DFT results

amorphous In-Ga-Zn-O (In:Ga:Zn = 2:1:3), O atom (bonded to 2 In and 1 Ga at 1.79 to 2.20 Å), pristine structure from quench run 2 by LAK on r2SCAN geometries (remark: such values missed their lab check; a learned potential made the glass) -> electric quadrupole coupling constant C_Q of the O-17 nucleus 4.48 MHz
cyclo[CH(O)CHCHCHCH] surface species on iridium (211) by RPBE//rev-vdW-DF2 (remark: the same calculation in rev-vdW-DF2 missed its lab check) -> formation energy w.r.t. H2O(g) + CH4(g) + H2(g) 5.90 eV
gamma-TiAl (P4/mmm) by r2SCAN (VASP) (remark: not checked against measurements) -> ρ₀λ product along a (constant mean free path approximation) 8.55 ×10⁻¹⁶ Ω m², product of bulk resistivity and electron mean free path for current along c, with constant mean free path 10.7 ×10⁻¹⁶ Ω m², product of bulk resistivity and electron mean free path, averaged over current directions, with constant mean free path 9.16 ×10⁻¹⁶ Ω m²
amorphous InGaZnO4 quenched at 270 K/ps, In atom (bonded to 5 O; to 6 O without the defect; 2.29 Å from the defect) at an O vacancy (charge 0; the missing O was bonded to 2 In and 1 Zn; nearest metals Zn at 1.7 Å, In at 1.8 Å, In at 2.3 Å, Ga at 3.2 Å and Ga at 3.2 Å) by LAK on r2SCAN geometries (remark: such values missed their lab check, which had only other elements; a learned potential made the glass) -> ¹¹⁵In NQCC (C_Q) 193 MHz
0.5 ML O(3-fold hollow)/Mo(110)-(2×1), surface O atom (bonded to 3 Mo, and to Al of the adsorbate; 0.1 Å above the adsorbate-free surface's top heavy atom) beside intact adsorbed AlEt3, θ = 0.89 nm⁻² by r2SCAN ΔSCF on r2SCAN+rVV10 geometries (remark: its lab check passed, but had no case like this; at best metastable, as a reacted form is lower) -> O 1s XPS peak position on a Fermi-referenced binding-energy scale calibrated with one measured line 530.75 eV
non-crystalline Al2O3 on top of a single MoS2 monolayer, O atom (bonded to 1 H at 0.95 Å and 2 Al at 1.77 to 1.98 Å; 3.0 Å from the defect's centre; 2.2 Å into the amorphous Al2O3 from the interface) at an O dangling bond (backed by one Al) with F in place of the O (charge 0; 0.8 Å into the amorphous Al2O3 from the interface) in a stack by HSE06 ΔSCF on HSE06+D3(BJ) geometries (remark: atoms' shifts narrowly missed their lab check; one small model of the interface) -> O 1s core-level shift relative to the same atom in the defect-free structure 0.58 eV
gas-phase reaction SbH2(OiPr) → SbH3 + Me2CO by ωB97M-V//PBE0-D3(BJ) (remark: not checked against measurements) -> single-step enthalpy barrier at 298 K 216.7 kJ mol⁻¹, one-step activation free energy at 298 K and 1 bar 219 kJ mol⁻¹, one-step activation free energy at 500 K and 1 bar 219 kJ mol⁻¹, one-step activation free energy at 700 K and 1 bar 220 kJ mol⁻¹
amorphous Ga-Zn oxide (Ga:Zn = 5:1), Ga atom (bonded to 4 O; 3.84 Å from the defect) at interstitial H (charge +1; as a hydroxyl; nearest metals Ga at 2.5 Å, Ga at 2.5 Å, Zn at 2.6 Å, Zn at 2.9 Å and Ga at 3.1 Å) by r²SCAN (remark: such values missed their lab check; a learned potential made the glass) -> NQCC C_Q for Ga-71 28.8 MHz, EFG asymmetry parameter η 0.21
gas-phase dissociative ionization e⁻ + In(MeCp)Me → In(MeCp)⁺ + CH3 + 2 e⁻ by r2SCAN-D4//ωB97X-D3(BJ) (remark: not checked against measurements; a structure keeps a stray imaginary mode) -> thermochemical threshold Eth(0 K) 7.69 eV
diamond cubic silicon (Fd-3m), N interstitial defect neighboring a substitutional Sb atom (N_i–Sb_Si), charge +2, atom: Sb with 4 Si at 2.57 to 2.69 Å, part of the defect by PBEsol ΔSCF on r2SCAN geometries (remark: such values missed their lab check, which had only other elements; one k-point can split like atoms by about 0.3 eV) -> Sb 3d core-level binding energy shift relative to substitutional Sb on the Si site in charge state +1 0.22 eV
MoCl2(CO)⁺ → MoCl(CO)⁺ + Cl (gas phase) by ωB97M-V//ωB97X-D3(BJ) (remark: not checked against measurements) -> reaction energy for dissociation at 0 K 3.34 eV
electron-impact fragmentation of SiFBrI2 gas into the cation SiBrI2⁺ and the atomic anion F⁻ by B2GP-PLYP-D3(BJ)//ωB97X-D3(BJ) (remark: not checked against measurements) -> thermochemical threshold Eth(0 K) 10.07 eV
zirconium at the coincidence-lattice interface of molybdenum (110) with the oxygen-terminated (0001) face of α-quartz SiO2, 1.19 nm² of interface per solute atom, surface cell ratio 17:6, relative rotation 4.7°, residual SiO2 strain -0.9% / -4.3% by r²SCAN (remark: this method missed its lab check; an idealized interface, with no sites tried inside the SiO2; the partner has distorted; the conductor would break within itself first; the fracture surfaces are metastable; the bare oxygen-rich face may have a lower form) -> Rice-Wang change in work of separation per solute atom, solute on the Mo fracture surface (negative if embrittling) 0.78 eV, ΔW_sep (solute on the Mo fracture surface) 0.10 J/m²
copper (Cu) (Fm-3m), interstitial C paired with Zr substituting for Cu, separated by 4.10 Å, 1 host atom adjacent to both, 6 Cu around C, 108-site supercell by RPBE on rescaled r2SCAN geometries (remark: not checked against measurements) -> binding energy (positive for attraction) 0.011 eV
Si0.5Ge0.5(100)-(2×1), with one H on each dimer atom, surface Si atom (bonded to 3 Ge, and to Hf of the adsorbate; 0.2 Å above the adsorbate-free surface's top heavy atom) beside the adsorbed product of the step Si-H* + Hf(NEtMe)4 → Si-Hf(NEtMe)3* + HNEtMe, coverage 0.82 per nm² by HSE06 ΔSCF on r2SCAN+rVV10 geometries (remark: its lab check passed, but had no case like this; one random arrangement of the alloy; the product may have lower forms) -> BE(Si 2p3/2) relative to E_vac of the surface prior to adsorption (single-line experimental calibration) 103.65 eV, Si 2p3/2 chemical shift referenced to the substrate's own Si 2p3/2 line -0.35 eV
isolated Li atom on free-standing monolayer 1H-MoS2 stretched biaxially by 4%, with two closest-spaced S vacancies on opposite faces, initial adsorption site, periodic layer of 79 atoms per supercell by HSE06+rVV10 on r2SCAN+rVV10 geometries -> HOMO energy referenced to vacuum at the atom-bearing face -5.81 eV, lowest unoccupied eigenvalue aligned to the electrostatic vacuum potential on the atom's side -4.66 eV
process e⁻ + HfCl3(NSi2H6) → HfCl3⁻ + NSi2H6 (DEA, gas phase) by ωB97M-V//ωB97X-D3(BJ) (remark: not checked against measurements) -> thermochemical threshold Eth(0 K) 3.68 eV
single gas-phase pair of neutral Mg and Ni atoms, lowest-energy state found, with respect to the isolated atoms by scalar-relativistic MP2 (remark: not checked against measurements) -> energy relative to the separated atoms at R = 1 Å 50.92 eV, energy relative to the separated atoms at R = 1.1 Å 31.75 eV
bare Co(0001) surface, HfCl4 adsorbed on a full inhibitor layer of acetylacetone (enol) (bound by Hacac → C5H7O2* + ½ H2; 2.7 per nm²), surface cell area 1.47 nm² by r2SCAN+rVV10 (remark: not checked against measurements) -> adsorption energy for molecular (undissociated) adsorption, negative if favourable -0.45 eV
IrSn4 (Ccce), structure optimized with r2SCAN, axes chosen so that b > a > c by r2SCAN + Boltzmann transport with a constant mean free path (remark: this method missed its lab check) -> ordinary RH at 295 K (H ∥ a, low-field limit, negative if electron-like) 5.47 ×10⁻¹⁰ m³/C, ordinary low-field Hall coefficient RH for B ∥ b at 295 K (negative for electrons) 5.37 ×10⁻¹⁰ m³/C, ordinary part of the weak-field Hall coefficient at 295 K for H//c (RH < 0 if electron-like) 5.04 ×10⁻¹⁰ m³/C, ordinary RH at 295 K (low-field limit, directional average, negative if electron-like) 5.29 ×10⁻¹⁰ m³/C
a-Al2O3/a-InGaZnO4 interface with a nearby oxygen vacancy, mixed Ga/Zn coordination (3 Ga, 1 Zn), 3.9 Å inside a-InGaZnO4 from interface 2 by r²SCAN (remark: one site in one model; one charge is only metastable; not converged with the cell's size; an unsure charge correction; a lower structure may be missing; the same calculation in HSE06 missed its lab check) -> ε(+2/+1) − E_VBM, a-InGaZnO4 2.89 eV
SiCl3 adsorbed on the Co/Si-terminated CoSi2(110) surface by rev-vdW-DF2 (remark: this method missed its lab check) -> formation energy w.r.t. HCl(g) + SiH4(g) + H2(g) -3.46 eV
reaction Rh(EtCp)(chd)* → Rh(chd)* + (EtCp)* on Rh(111), chd: 1,3-cyclohexadiene by harmonic transition-state theory on optB88-vdW//rev-vdW-DF2 (remark: the same calculation in rev-vdW-DF2 missed its lab check on barriers; the path may rise further; only an estimate, as no saddle converged) -> log10 of the forward rate constant in s⁻¹ at 200 °C 9.2, log10 of the forward rate constant in s⁻¹ at 300 °C 9.8, log10 of the forward rate constant in s⁻¹ at 400 °C 10.2, log10 of the backward rate constant in site⁻¹ s⁻¹ at 300 °C and unit coverages -8.2, log10 of the reaction probability per incident gas molecule at 300 °C 0.0
a-GaZnO (Ga:Zn = 2:1), O atom (bonded to 2 Ga and 1 Zn; 3.57 Å from the defect) at interstitial H (charge -1; as a hydroxyl; nearest metals Ga at 2.5 Å, Ga at 2.5 Å, Zn at 2.6 Å, Zn at 2.7 Å and Ga at 3.1 Å) by LAK on r2SCAN geometries (remark: such values missed their lab check; a learned potential made the glass; metals trap two of the electrons, and in HSE06 such forms are almost never as stable as charge +1; includes a lasting rearrangement of the glass) -> electric quadrupole coupling constant C_Q of the O-17 nucleus 4.39 MHz